When Sr4GeSeI2 (space group P2/m) is calculated with hybrid DFT (HSE06) (remark: doubtful), the mean electron mass is 0.35 electron masses.
We ran hybrid DFT (HSE06) on SnGe7Si4 (space group P1) (remark: doubtful) and found that its mean electron mass is 0.26 electron masses.
When MgAsPN4 (space group Cc) is calculated with DFT (r2SCAN), the mean electron mass is 0.45 electron masses.
We ran DFT (r2SCAN) on Sr2Bi2S5 (space group C2/m) and found that its mean electron mass is 0.41 electron masses.
When MnHfBr6 (space group R-3) is calculated with DFT (PBEsol) (remark: doubtful), the mean electron mass is 1.90 electron masses.
When PbCs2Cl5Br (space group I4mm) is calculated with DFT (PBEsol), the mean electron mass is 0.40 electron masses.
We ran DFT (r2SCAN) on Au2SiS3 (space group Cc) and found that its mean electron mass is 0.44 electron masses.
When Mg5S4Se (space group I4/mmm) is calculated with DFT (PBEsol) (remark: doubtful), the mean electron mass is 0.33 electron masses.
When BiAs3S2Te4 (space group R3m) is calculated with r²SCAN+D3(BJ)-ATM, the mean electron mass is 0.13 electron masses.
We ran DFT (r2SCAN) on CsTlIn2I4 (space group P2/m) (remark: doubtful) and found that its mean electron mass is 0.36 electron masses.
When V2ScLuO8 (space group I-4) is calculated with DFT (r2SCAN) (remark: doubtful), the mean electron mass is 2.87 electron masses.
When CuYSe2 (space group Pnma) is calculated with r²SCAN+D3(BJ)-ATM, the mean electron mass is 0.68 electron masses.
We ran DFT (PBEsol) on Pt4I3Br5 (space group P1) and found that its mean electron mass is 0.53 electron masses.
When InGa7Se6S2 (space group P3m1) is calculated with r²SCAN+D3(BJ), the mean electron mass is 0.19 electron masses.
When LuLiSeTe (space group P3m1) is calculated with MVS, the mean electron mass is 0.73 electron masses.
When Na2HgSnCl6 (space group R3) is calculated with DFT (PBEsol), the mean electron mass is 0.71 electron masses.
We ran DFT (PBEsol) on BiHfLaO6 (space group P312) and found that its mean electron mass is 0.56 electron masses.
We ran MS-PBEl on IrLiSSe (space group R3m) and found that its mean electron mass is 0.33 electron masses.
We ran DFT-LDA on Cs2KTlF4 (space group Cm) and found that its mean electron mass is 0.72 electron masses.
We ran SCAN+rVV10 on ZnHgSe2 (space group I-42d) and found that its mean electron mass is 0.03 electron masses.
We ran DFT (r2SCAN) on KVBrCl5 (space group Imm2) (remark: doubtful) and found that its mean electron mass is 1.88 electron masses.
When YCd2SbO6 (space group R3) is calculated with DFT-LDA, the mean electron mass is 0.28 electron masses.
When AlHgRbF6 (space group P312) is calculated with N12, the mean electron mass is 0.96 electron masses.
When Hf2ZrS3Se3 (space group P3m1) is calculated with r²SCAN+rVV10, the mean electron mass is 0.62 electron masses.